First-principles data

Within optB88-vdW//rev-vdW-DF2, atomic C adsorbed on Ni/Si-terminated NiSi(111) precovered with 8.6 CO per nm² (1.16 nm² cell) (remark: the same calculation in rev-vdW-DF2 missed its lab check on clean surfaces; the surface itself rearranges) is found to have a ΔE$_{f}$ [CH$_{4}$(g)/H$_{2}$(g) reference] of 2.03 eV and an adsorption energy relative to that on the clean surface (positive = destabilized) of 0.07 eV. An O atom (bonded to 3 Ga; 3.43 Å from the defect) at an O vacancy (charge +2; the missing O was bonded to 3 Ga; nearest metals Ga at 1.7 Å, Ga at 2.0 Å, Ga at 2.8 Å, Ga at 3.3 Å and Ga at 3.3 Å) in Ga$_{2}$O$_{3}$ (amorphous) was studied in HSE06 on r²SCAN geometries (remark: such values missed their lab check; a learned potential made the glass; includes a lasting rearrangement of the glass), where its NQCC C_Q for ¹⁷O equals 5.67 MHz. Within r²SCAN on HSE06 geometries, a nearest-neighbor Bi$_{\mathrm{Si}}$–Pt$_{\mathrm{Si}}$ pair in diamond cubic Si (Fd$\bar{3}$m, No. 227) (charge 0, spin 1/2, about Cs symmetry, nucleus: Bi with 3 Si at 2.62 to 2.63 Å and 1 Pt at 2.65 Å, part of the defect, 2.65 Å from the atom with the most spin) (remark: the ground state is unsure) is found to have a site spin magnetisation (Voronoi-cell integration) of 0.131 electrons. the reaction Ni(Me-amd)2* → Ni(Me-amd)* + Me-amd* on Al-terminated Ni2Al3(10-11) (Me-amd: N,N'-dimethylacetamidinate) was studied in r²SCAN+rVV10//rev-vdW-DF2 (remark: the same calculation in rev-vdW-DF2 missed its lab check; no saddle, as the path falls straight to the products), where its barrier along the proposed path, relative to the adsorbed reactant equals 0.10 eV and its barrier along the proposed path, relative to the gas-phase reactant equals -5.53 eV. Within HSE, an O vacancy defect near the interface of an amorphous SiO$_{2}$ film with a β-Ga$_{2}$O$_{3}$($\bar{2}$01) substrate (mixed Ga/Si coordination (2 Ga, 1 Si), 0.4 Å inside a-SiO$_{2}$ from interface 2) (remark: one site in one model; this method missed its lab check) is found to have a (+2/+1) trap energy level above the β-Ga$_{2}$O$_{3}$ valence band (E$_{T}$ − E$_{V}$) of 3.47 eV, a transition level below conduction band of β-Ga2O3 (+2/+1) of 0.72 eV, an E$_{t}$ − E$_{v}$ (+2/+1), a-SiO$_{2}$ of 3.85 eV, a trap level (+2/+1) below E$_{C}$ of a-SiO$_{2}$ of 3.63 eV, a (+1/0) trap energy level above the β-Ga$_{2}$O$_{3}$ valence band (E$_{T}$ − E$_{V}$) of 3.64 eV and a transition level below conduction band of β-Ga2O3 (+1/0) of 0.55 eV. Within r²SCAN-D4//ωB97X-D3(BJ), the abstraction RhH(CO)$_{4}$(g) + Br(g) → Rh(CO)$_{4}$(g) + HBr(g) (remark: the same calculation in ωB97M-V missed its lab check on transition metals' reaction enthalpies) is found to have a H(products) − H(reactants) at 298 K of -86.5 kJ/mol. a V_O defect in the vicinity of the interface between HfO$_{2}$ and the In-terminated (001) surface of InP (3.3 Å into the amorphous HfO2 from interface 1, the upper cation-terminated (001) face of InP against HfO2, at a site bonded to 4 Hf, Fermi level at the VBM of InP, against O2 molecules) was studied in r²SCAN (remark: one site in one model; not converged with the cell's size; a lower structure may be missing; not checked against measurements), where its ΔE$_{f}$, charge state +2 equals 0.29 eV. HF$_{2}$⁻ attack on a Ti(OH)$_{3}$-OTi(OH)$_{3}$ cluster representing TiO$_{2}$ with Ti–O bond rupture in aqueous medium (no further explicit waters, etchant at 1 mol/L, a path on which the metal first binds the new group) was studied in ωB97M-V/SMD//B3LYP-D4 (remark: this method missed its lab check; includes the metal's uptake of water; the metal may hold too few waters; with so few waters the separated reactants lie too high, so the etchant seems too reactive; forms with a further bridge, which can be much lower, were left out), where its G(reactant complex) − G(separated reactants) at 25 °C equals -13.2 kJ/mol, its G$_{rel}$ of the Ti–F bond-forming, H-transfer transition state TS1 (25 °C, zero at separated reactants) equals -2.9 kJ/mol, its Gibbs energy change at 25 °C from the separated reactants to the first intermediate (bond uncleaved, metal bearing a new group other than water) equals -38.5 kJ/mol, its ΔG‡(TS2) with respect to the separated reactants for Ti–F bond formation at 25 °C equals -17.5 kJ/mol, its G$_{rel}$ of intermediate 2 after coordination of a new non-water ligand to the metal and before bond cleavage (25 °C, reference: separated reactants) equals -66.9 kJ/mol and its Gibbs free energy of TS3 (Ti-O bond cleavage) relative to the separated reactants at 25 °C equals -22.5 kJ/mol. Within r²SCAN, a Ga atom (bonded to 4 O; 3.66 Å from the defect) at an O vacancy holding one H (charge -1; as H on metal; the missing O was bonded to 1 Ga and 3 Zn; nearest metals Zn at 1.9 Å, Zn at 2.0 Å, Ga at 2.1 Å, Zn at 2.7 Å and Ga at 2.8 Å) in amorphous multicomponent oxide with In, Ga and Zn cations in a mole ratio of 1:3:6 (remark: such values missed their lab check; a learned potential made the glass; metals trap two of the electrons, and in HSE06 such forms are almost never as stable as charge +1) is found to have a ⁷¹Ga C_Q of 15.2 MHz and an asymmetry η$_{Q}$ of the quadrupole coupling tensor of 0.16. a protonolysis intermediate (Ta(NH$_{2}$)I$_{4}$ + NH$_{3}$ → Ta(NH$_{2}$)$_{2}$I$_{3}$ + HI, gas phase) (singlet spin state, no reacting bonds other than H–N (old) and Ta–N (new)) was studied in ωB97X-D3(BJ), where its separation of the hydrogen and iodine atoms between which the reaction forms a bond equals 2.35 Å and its H-I Mayer bond order (bond formed by the reaction) equals 0.30. The band of the antisymmetric Si-H stretch of SiH2 bonded to two Si (one mode per cell) at the reacting site after the step Si2H6(g) → Si2H5* + H* (at the two atoms of one dimer (bare Si and bare Si)) on clean 2×1-reconstructed Si$_{0.5}$Ge$_{0.5}$(001) surface (2.5 nm² supercell) was studied in GGA-PBEsol (remark: not checked against measurements; the product may have lower forms), where its IR intensity per cell with the field normal to the surface equals 0.3 km/mol. Within TASK on r²SCAN geometries, MgZnO$_{2}$ in space group Pmc2₁ with 3.12% Si substitution on the Mg sublattice, 6.6×10²⁰ cm⁻³ (periodically doped ordered alloy, neutral impurities, r2SCAN cell parameters from before doping, excluding SOC) (remark: not checked against measurements) is found to have an energy shift of the top of the valence band on doping, with the cores of the host atoms lined up of -0.003 eV, a retained spectral weight at the valence band maximum (VBM) of 90 %, a Si character at the top of the valence band of 0.0 %, a change in CBM energy due to doping, with the host atom cores as reference of -0.185 eV, a Bloch spectral weight of the CB edge of 97 % and a Si-projected weight of the conduction-band edge of 0.8 %. The band of the N-H stretch of hydrogen-bonded NH bonded to two Si (one mode per cell) at the reacting site after the step N-HfCl(NH2)2* + NH3 → N-Hf(NH2)3* + HCl (earlier: HfCl4 binds at N-H and loses Cl as HCl, then NH3 replaces the grafted group's Cl with NH2, releasing HCl (twice)) on NH$_{2}$/NH-terminated β-Si$_{3}$N$_{4}$(0001) (6.0 NH$_{2}$ nm⁻², 6.0 NH nm⁻²) (1.5 nm² supercell) was studied in r²SCAN+rVV10 (remark: such values missed their lab check in r2SCAN+rVV10; the product may have lower forms; rough for a hydrogen-bonded group), where its anharmonic vibrational frequency in the Morse approximation equals 3229 1/cm. Within binary-encounter-Bethe (BEB) theory on G0W0 levels//ωB97X-D3(BJ), gaseous Si(NMe2)2(OH) (name: bis(dimethylamido)(hydroxo)silicon) (remark: not checked against measurements) is found to have a ⟨σ$_{ion}$ v⟩ for Maxwellian electrons at kT_e = 2 eV of 9.4e-16 m³/s, a ⟨σ$_{ion}$ v⟩ for Maxwellian electrons at kT_e = 3 eV of 5.9e-15 m³/s, a ⟨σ$_{ion}$ v⟩ for Maxwellian electrons at kT_e = 5 eV of 3.3e-14 m³/s and a ⟨σ$_{ion}$ v⟩ for Maxwellian electrons at kT_e = 10 eV of 1.6e-13 m³/s. Within r²SCAN+rVV10, the reaction Ge-Se + HBr → Ge-Br + H-Se of one molecule with one Ge-Se bond in amorphous phase of GeSe$_{2}$ (mean of representative bonds, n = 3) (remark: this method missed its lab check on reaction energies; a learned potential made the glass; at some sites the attacked bond doesn't fully break) is found to have a ΔE$_{r}$ with respect to the isolated gas molecule and the empty glass host (exothermic if < 0) of 0.36 eV. An O atom (bonded to 2 In and 3 Zn; 3.82 Å from the defect) at an O vacancy with one H 2.7 Å away (charge -1; as H on metal; the missing O was bonded to 4 Zn; the metals nearest to the vacant site are Zn at 1.6 Å, Zn at 1.7 Å, Zn at 1.7 Å, Zn at 2.8 Å and Zn at 3.1 Å) in amorphous indium zinc oxide with an atomic In:Zn ratio of 1:5 was studied in r²SCAN (remark: such values missed their lab check; a learned potential made the glass; metals trap two of the electrons, and in HSE06 such forms are almost never as stable as charge +1), where its NQCC C_Q for ¹⁷O equals -1.26 MHz and its asymmetry η$_{Q}$ of the quadrupole coupling tensor equals 0.25.